Simulation summary

Task: estimate the mBJ result for calcium cadmium zinc oxide (CaCd<sub>2</sub>ZnO<sub>4</sub>) [Cm].
Answer: hole mass (harmonic mean over directions) 1.236 m_e

Q: What does DFT (PBEsol) give for Al3P2As [I-4m2]?
A: The bulk modulus is 82 GPa.